Calculated properties

monoclinic WMo4S8Se2 [Cm], point defect Re_{Mo} (site 3 of 4), 1 out of 12; rVV10 (remark: doubtful: it relaxed to a cell whose proportions differ from the given one's by over 8%); net magnetic moment of the simulation cell (spin only): 0.434 μB; largest local spin magnetic moment μ_spin: 0.157 μB
monoclinic ZrS2I2 [C2/m], point defect I_{S}[0] (site 1 of 2), 30-atom simulation cell; r²SCAN+D3(BJ); net magnetic moment of the simulation cell (spin only): 1 μB; largest local spin magnetic moment μ_spin: 0.469 μB
YVO4 [I41/amd], Ce substituting for Y, 1 in 6; DFT-r2SCAN; net magnetic moment of the simulation cell (spin only): 0.928 μB; largest local spin magnetic moment μ_spin: 0.781 μB
scheelite SrWO4 [I41/a], Lu substituting for Sr, 10% Lu; DFT-PBEsol; net magnetic moment of the simulation cell (spin only): 0.946 μB
monoclinic Al2PAs [C2], point defect v_{Al}[0] (next to 2 As and 2 P), 36-atom simulation cell; DFT-r2SCAN (remark: doubtful: the cell, or its vacuum, may be too small for this result); net magnetic moment of the simulation cell (spin only): 0.999 μB; largest local spin magnetic moment μ_spin: 0.289 μB
cubic CuBC4N4 [P-43m], point defect Pb_{B}, 1 out of 4; DFT (LDA) (remark: doubtful); net magnetic moment of the simulation cell (spin only): 0.426 μB; largest local spin magnetic moment μ_spin: 0.090 μB
orthorhombic CuSiO3 [Pmma], point defect Nb_{Si}, 1 out of 8; r²SCAN+rVV10 (remark: not the ground state); net magnetic moment of the simulation cell (spin only): 7 μB; largest local spin magnetic moment μ_spin: 0.684 μB
rhombohedral Sr3Lu4O9 [R3], point defect Er_{Lu} (site 1 of 4), 1 out of 8; DFT-r2SCAN; net magnetic moment of the simulation cell (spin only): 3 μB; largest local spin magnetic moment μ_spin: 2.924 μB
orthorhombic Li2ZnGeO4 [Pmn2_1], point defect v_{Li}[0], 32-atom simulation cell; r²SCAN+D3(BJ); net magnetic moment of the simulation cell (spin only): 1 μB; largest local spin magnetic moment μ_spin: 0.200 μB
monoclinic InTeI [C2/m], point defect S_{I}, 1 out of 12; r²SCAN+D3(BJ); net magnetic moment of the simulation cell (spin only): 1 μB; largest local spin magnetic moment μ_spin: 0.479 μB
triclinic VP2O7 [P1], point defect Va_{O}[0] (site 1 of 4), 40-atom simulation cell; r²SCAN+D3(BJ)-ATM; net magnetic moment of the simulation cell (spin only): 6 μB; largest local spin magnetic moment μ_spin: 1.556 μB
cubic Cs2NaAlF6 [Fm-3m], point defect v_{Al}[0], 40-atom simulation cell; PBEsol+SOC; net magnetic moment of the simulation cell (spin only): 2.93 μB; largest local spin magnetic moment μ_spin: 0.320 μB; largest single-atom μ_orb (magnitude): 0.024 μB
monoclinic WMo3S2Te6 [Cm], point defect v_{Te}[0] (site 5 of 6), 24-atom simulation cell; revTPSS (remark: doubtful); net magnetic moment of the simulation cell (spin only): 0.220 μB; largest local spin magnetic moment μ_spin: 0.082 μB
hexagonal Y3MnAlS7 [P6_3], point defect As_{S} (site 3 of 3), 1 out of 14; N12 (remark: not the ground state; doubtful: the moment doesn't fit the electron count, so bands are partly filled on this k-mesh); net magnetic moment of the simulation cell (spin only): 8.502 μB; largest local spin magnetic moment μ_spin: 3.677 μB
monoclinic Na2MnGeO4 [Pc], point defect v_{Ge}[0], 32-atom simulation cell; DFT (LDA); net magnetic moment of the simulation cell (spin only): 16 μB; largest local spin magnetic moment μ_spin: 3.711 μB
Zn3Ta2O8 [C2/c], Bi substituting for Zn (site 1 of 2), 1 in 6; r²SCAN+D3(BJ); net magnetic moment of the simulation cell (spin only): 1 μB; largest local spin magnetic moment μ_spin: 0.166 μB
zinc-blende AlN, point defect Co_{Al}, x_Co = 12.5%; mBJ; net magnetic moment of the simulation cell (spin only): 4.005 μB; largest local spin magnetic moment μ_spin: 2.865 μB
cubic Cs2TlTiCl6 [Fm-3m], point defect Zr_{Ti}, 1 out of 4; DFT-PBEsol; net magnetic moment of the simulation cell (spin only): 4 μB; largest local spin magnetic moment μ_spin: 1.016 μB
EuMo6Se8 [R-3], neutral Se-on-Mo antisite, 30-atom cell; DFT-HSE06; net magnetic moment of the simulation cell (spin only): 14.12 μB; largest local spin magnetic moment μ_spin: 6.896 μB
benitoite-type BaSi4O9, point defect Br_{O} (2-fold site), 1 out of 18; optB86b-vdW; net magnetic moment of the simulation cell (spin only): 1 μB; largest local spin magnetic moment μ_spin: 0.191 μB
tetragonal K4InBr5 [I4/m], point defect S_{Br} (next to 2 In and 4 K), 1 out of 20; DFT-r2SCAN; net magnetic moment of the simulation cell (spin only): 1 μB; largest local spin magnetic moment μ_spin: 0.210 μB
monoclinic Al2SnWO8 [Cm], point defect v_{Al}[0] (site 2 of 2), 36-atom simulation cell; DFT-r2SCAN; net magnetic moment of the simulation cell (spin only): 3 μB; largest local spin magnetic moment μ_spin: 0.430 μB
orthorhombic In2GaP3 [Pmm2], point defect Ge_{P} (site 4 of 4), 1 out of 12; DFT-PBEsol (remark: doubtful); net magnetic moment of the simulation cell (spin only): 0.096 μB; largest local spin magnetic moment μ_spin: 0.012 μB
monoclinic SrBi2O4 [C2/m], point defect Pd_{Bi} (site 2 of 2), x_Pd = 12.5%; rVV10; net magnetic moment of the simulation cell (spin only): 1 μB; largest local spin magnetic moment μ_spin: 0.371 μB